First-principles data

TiMoSnS6 (space group R3) / HSE06 / theoretical smallest direct gap: 0.614 eV